## amorphous Si3N4 with 4.3 NH2 and 4.3 NH per nm², etch step (*N)3Si(NH2) + HF(g) + HF(g) → (*N)2SiF(NH2) + *NH + HF(g) (HF breaking the Si-N back bond, with a second HF as the proton's relay), at a site where one Si atom starts bonded to N at 1.73, N at 1.73, N at 1.79, N at 1.79 Å, 1.16 nm² cell
rev-vdW-DF2//r2SCAN+rVV10 results
remark: r2SCAN+rVV10 missed its lab check on barriers; a higher saddle may lie on the way; its edge-sharing tetrahedra may be unusually reactive; one patch of a glass that a learned potential made; one site of one small amorphous model; the saddle may be that of another motion; the surface is metastable, as it has a lower form
activation energy from the adsorbed state: 0.84 eV

## gaseous CoCp(C2Me2)(CO), name: (2-butyne)(carbonyl)(cyclopentadienyl)cobalt
binary-encounter-Bethe (BEB) theory on G0W0 levels//ωB97X-D3(BJ) results
remark: not checked against measurements
electron-impact TICS at 8 eV: 0.222 Å²
electron-impact TICS at 10 eV: 1.12 Å²
electron-impact TICS at 12 eV: 2.47 Å²
electron-impact TICS at 15 eV: 4.89 Å²
electron-impact TICS at 20 eV: 10.8 Å²
electron-impact TICS at 30 eV: 19.8 Å²

## gas-phase proton-transfer reaction SiH₃N(CH₃)₂ + CH₃C(O)OH → SiH₃OC(CH₃)(O) + HN(CH₃)₂
ωB97M-V//ωB97X-D3(BJ) results
ΔH of reaction at 298 K: -34.4 kJ/mol
Gibbs free energy of reaction at 100 °C and 1 bar: -32.1 kJ/mol
Gibbs free energy of reaction at 200 °C and 1 bar: -31.6 kJ/mol
Gibbs free energy of reaction at 300 °C and 1 bar: -31.0 kJ/mol
Gibbs free energy of reaction at 400 °C and 1 bar: -30.5 kJ/mol

## polar orthorhombic (Pca21) HfO2 with Sc on 9.38% of the cation sites and P on 9.38% of the cation sites, stress-free, one quasi-random Hf26Sc3P3O64 cell, lowest unconstrained path found for polarization reversal in 32 formula units
r2SCAN+rVV10 results
remark: not checked against measurements; the saddle is unconfirmed; may be too low
ferroelectric switching energy barrier: 83.5 meV per formula unit

## the reaction NiCp(NO)* → Ni(cyclo[CCHCHCHCH])(NO)* + H* on Al/Ni-terminated NiAl(110) precovered with 6.4 CH3 per nm², 0.94 nm² cell
harmonic transition-state theory on RPBE//rev-vdW-DF2 results
remark: the layer rearranges into a higher form than its reference, and a lower one may exist; may be too fast, as any rise to the separated fragments isn't counted
decadic logarithm of the reactive sticking coefficient at 300 °C in the absence of blocking by the layer: -32.5

## single interstitial La atom in a-Y₂O₃, charge state +3, averaged over cells
DD-PBE0 on r2SCAN geometries results
remark: not checked against measurements; a learned potential made the glass; may be too low, as a lower state was found; a lower path may be missing
ΔE‡ for 10 Å migration from the lowest-energy site: 4.95 eV

## WC (space group P-6m2), Ar migration by the interstitial mechanism, at rest Ar takes a site of C and pushes that atom out, at the highest saddle for diffusion in three dimensions, Ar next to 5 W and 4 C, host C displaced off the lattice sites
DFT-r2SCAN results
partial charge on argon from Bader analysis: -0.36 e
volume of the Ar atom's Bader basin: 10.5 Å3

## Sc_Al point defect in the uppermost plane of the Al-terminated (110) facet of γ-TiAl, hkl relative to the axes of the 4-atom unit cell
r2SCAN+rVV10 on rescaled rev-vdW-DF2 geometries results
remark: the same calculation in rev-vdW-DF2 missed its lab check on pure metals; the slab may have a lower magnetic state
substitution energy E_sub (Sc on the Al site, elemental solid reference states): 0.25 eV
segregation energy E_seg with respect to the same type of site at a depth of 5.5 Å (negative if this site is favoured): -1.52 eV

## Mo3Si (space group Pm-3n), In migration by the interstitial mechanism
PBEsol on r2SCAN geometries results
remark: not checked against measurements
activation energy for migration in three dimensions: 2.79 eV
dissolution energy of In at the rate-limiting saddle point (reference: bulk indium): 10.64 eV

## Ge (space group Fd3̄m, #227), ordered alloy with S substituting for 1 of 16 Ge atoms, charge-neutral Ge₁₅S cell with R3m symmetry, under [111] uniaxial tensile stress, remaining stresses zero
DFT-r2SCAN results
stored elastic energy at 1% elongation: 0.7 meV atom⁻¹
stored elastic energy at 2.5% elongation: 4.1 meV atom⁻¹
stored elastic energy at 5% elongation: 15.5 meV atom⁻¹
stored elastic energy at 7.5% elongation: 33.7 meV atom⁻¹
stored elastic energy at 10% elongation: 57.9 meV atom⁻¹
stored elastic energy at 12.5% elongation: 87.3 meV atom⁻¹

## elementary step *Hf(NH₃)F₄ → *Hf(NH₂)(HF)F₃ on the Hf/N-terminated (100) surface of HfN
rev-vdW-DF2 results
remark: this method puts whole depositions too far uphill
ΔEr (each adsorbed species calculated separately): 1.35 eV

## amorphous Ga-Zn mixed oxide with a molar Ga-to-Zn ratio of 2:1, Zn atom (bonded to 4 O; to 5 O without the defect; 2.52 Å from the defect) at an O vacancy (charge 0; the missing O was bonded to 2 Ga and 2 Zn; nearest metals Ga at 1.6 Å, Ga at 1.8 Å, Zn at 2.5 Å, Zn at 2.6 Å and Zn at 2.8 Å)
DFT-r2SCAN results
remark: not checked against measurements; a learned potential made the glass; with the core hole its sign may differ
ΔEB(Zn 1s, initial state) with respect to the pristine-film Zn average: 0.01 eV
initial-state Zn 1s core-level binding energy shift relative to the same atom in the defect-free structure: 0.24 eV

## α-cristobalite SiO2(101) with 4.9 single silanols per nm², surface O atom (bonded to Si, and to Al of the adsorbate; 0.4 Å below the adsorbate-free surface's top heavy atom) beside the adsorbed product of the step O-AlH2(NMe3)* + O3 → O-AlH(NMe3)(OOOH)* (earlier: AlH3(NMe3) binds at O-H and loses H as H2), coverage 0.61 per nm²
r2SCAN+rVV10 results
remark: the product may have lower forms
d_O-Si: 1.59 Å
bond length between surface O and adsorbate Al: 1.70 Å

## amorphous 2:3:1 indium-gallium-zinc oxide, Ga atom (bonded to 4 O at 1.79 to 1.90 Å), non-defective cell, melt-quench realization 8
r2SCAN with semicore states results
remark: such values missed their lab check; a learned potential made the glass
⁷¹Ga C_Q: -21.6 MHz

## bare Ni(111), ordered monolayer of the amine C12H27N (R-NH2 → RNH2*, R = dodecyl)
r2SCAN+rVV10 on rev-vdW-DF2 geometries results
remark: not checked against measurements; a small difference, which magnifies errors
reaction energy per additional molecule as coverage goes from 3.85 to 4.81 nm⁻² (negative if favourable): -1.4 eV
reaction energy per additional molecule as coverage goes from 4.81 to 5.50 nm⁻² (negative if favourable): -1.6 eV

## wurtzite ZnO (space group P63mc), Te on O's site, net spin 0 μB at charge +4 and 1 μB at charge +3, in a metastable form at charge +3
DFT-HSE06 results
remark: the same atoms are lower as another defect; a lower electronic state was found; one charge is never the lowest (negative U); an unsure charge correction; one vibration describes it poorly; such barriers missed their lab check, and real ones can be far lower
Marcus electron-capture barrier, q = +4: 0.05 eV
Eb,p (classical, CC diagram, q = +3 before capture): 0.45 eV
Marcus barrier for hole capture in charge state +3: 0.18 eV

## HfB₂ (space group P6/mmm, #191), sodium diffusing interstitially
DFT-r2SCAN results
remark: not checked against measurements
in-plane migration barrier, (001) plane: 0.78 eV
activation energy for migration in three dimensions: 2.19 eV

## amorphous In-Ga mixed oxide with a molar In-to-Ga ratio of 1:5, Ga atom (bonded to 4 O at 1.82 to 1.93 Å), non-defective cell, melt-quench realization 8
r2SCAN with semicore states results
remark: such values missed their lab check; a learned potential made the glass
⁷¹Ga C_Q: 36.9 MHz

## MgO (space group Fm-3m), Ti on Mg's site next to a vacancy of Mg, charge -2, spin 1, about C2v symmetry, nucleus: O with 4 Mg at 1.98 to 2.06 Å and 1 Ti at 2.09 Å, 2.09 Å from the atom with the most spin, mean of 2 alike
r2SCAN on HSE06 geometries results
¹⁷O quadrupolar coupling constant CQ: 0.85 MHz
N↑ − N↓ in the atom's Voronoi cell: 0.034 electrons

## an α-In2Se3-type monolayer of Al2Se2Te (Se-Al-Te-Al-Se from the bottom), relaxed from a polar start, fourfold metal below and sixfold above
r2SCAN+rVV10 results
remark: not checked against measurements; another form is lower than the polar one
theoretical bandgap energy: 0.79 eV

## gas-phase ligand exchange MoO2(acac)2 + Al(CH3)3 → MoO2(acac)(CH3) + Al(acac)(CH3)2, acac: acetylacetonate
transition-state theory with Eckart tunneling on PBE0-D3(BJ)//ωB97X-D3(BJ) results
remark: not checked against measurements; overstated, as the saddle lies below the reactants
log10 of the bimolecular rate constant in cm³/(molecule·s) at 100 °C (high-pressure limit): -14.8
log10 of the bimolecular rate constant in cm³/(molecule·s) at 200 °C (high-pressure limit): -15.1
log10 of the bimolecular rate constant in cm³/(molecule·s) at 300 °C (high-pressure limit): -15.2
log10 of the bimolecular rate constant in cm³/(molecule·s) at 400 °C (high-pressure limit): -15.3

## KTaO₃(100) (space group Pm3̄m, #221), Pm-3m perovskite, slab thickness 16.0 Å, stepped cut, 5.64 × 5.64 Å lateral supercell, Ta lying 2.31 Å under the outermost atom
DFT-r2SCAN results
remark: may depend on the slab's thickness
Bader charge: 2.85 e
shortest tantalum-oxygen distance: 1.844 Å

## gas-phase ion-pair formation e⁻ + AsMe2(NEt2) → AsMe(NEt2)⁺ + CH3⁻ + e⁻
CCSD(T)//ωB97X-D3(BJ) results
remark: not checked against measurements
thermochemical onset at 0 K: 8.68 eV

## initially bare α-Al2O3(0001), then modified (added HF: 0.7 per nm²), recoil ejection of F from the surface, kick along the outward normal to the F atom, which has 1 F-Al bond to the surface and is outermost, 1.37 nm² cell at 0 K
HSE06 on r2SCAN geometries results
remark: not checked against measurements
single-point removal energy of neutral F with no geometry optimization: 7.14 eV

## S solute atom at the Σ9 (114) symmetric tilt grain boundary about the [11̄0] axis in body-centred cubic W, on the W site under the strongest compression, 1 solute/0.85 nm²
DFT-r2SCAN results
remark: this method missed its lab check
energy of the segregated solute minus that of the solute on a substitutional site in bulk W: -2.58 eV

## Ge dangling bond (backed by two Si and one Ge) with added OH near the interface of SiO2 on relaxed Si0.5Ge0.5(001), distance from interface 1 into the Si₀.₅Ge₀.₅: 0.9 Å
DFT-HSE06 results
remark: one site in one model
net spin polarization N↑ − N↓ in charge state 0: 0.00 μ_B

## zinc-blende Si₀.₅Ge₀.₅, complex formed by a substitutional phosphorus impurity at the germanium site and a vacancy on the silicon sublattice (P_Ge–V_Si), ordered-alloy cell, N↑ − N↓ equivalent to 1 μB with defect charge 0 and 2 μB with defect charge -1
DFT-r2SCAN results
remark: the spin is unsure; such values missed their lab check
emission linewidth at 0 K for electron capture by the 0 charge state: 0.08 eV
luminescence band width at 0 K for capture of a hole by the defect with charge -1: 0.03 eV

## wurtzite AlN, complex formed by interstitial nitrogen and interstitial nitrogen (Nᵢ–Nᵢ), charge +2, Cs symmetry, local vibrational mode: the 2nd highest of 4, shared by the defect's N and N
DFT-r2SCAN results
fractional contribution of one of the defect's two nitrogen atoms to the kinetic energy of the mode: 0.56
E_kin(atom)/E_kin(mode) for the other of the two N atoms in the defect: 0.23
fraction of the mode's kinetic energy on one N atom 1.34 Å from the defect N atom: 0.17
fraction of the mode's kinetic energy on one N atom 1.37 Å from the defect N atom: 0.03
polar angle θ of the displacement relative to c (one N of the two in the defect): 89 degrees

## Hf₀.₇₅Zr₀.₂₅O₂ (polar orthorhombic Pca2₁) doped with Gd on 6.25% of the cation sublattice and charge-balanced by vacancies on 1.56% of O sites, zero stress, one Hf₂₃Zr₇Gd₂O₆₃ special quasirandom structure (SQS)
DFT (LDA) results
remark: not checked against measurements
B_VRH: 225 GPa
Hill shear modulus, GH: 107 GPa

## cleavage of the Si–Si bond in the Si cluster model Si(SiH₃)(OH)₂-SiH₃ by aqueous OH⁻, 1 M etchant, 2 more waters treated explicitly, associative channel
ωB97M-V/SMD//B3LYP-D4 results
remark: this method missed its lab check; the change with temperature is unreliable
Gibbs energy of activation at 80 °C taken as the largest increase from the reactants or any preceding minimum: 45.2 kJ/mol
per-bond log10 TST rate (rate in s⁻¹) for 1 M etchant at T = 80 °C: 6.2

## Mo₂C (space group Pbcn, #60), silicon interstitial (Siᵢ)
DFT-r2SCAN results
remark: not checked against measurements
E_sol(Si) vs. bulk Si: 3.59 eV

## ordered GeSe₀.₇₅S₀.₂₅ (space group P1̄, #2), gold interstitial (Auᵢ), atomically ordered alloy, growth limit most favourable to defect formation, gold chemical potential of 0 eV measured from the element
r2SCAN+rVV10 with HSE06 band edges results
remark: a lower state may be missing; the defect may not keep this charge in a larger cell; not checked against measurements
energy of formation for net charge +2 with the electron chemical potential at the VBM: 0.77 eV